DFT results

Formula, Symmetry, Functional, DOS within ~0.4 eV of EF [states/eV per atom]
ScTi2Ru3, P4/mmm, hybrid DFT (HSE06), 0.286
Nb4 Si5 Ta2, #15, optB88-vdW, 0.514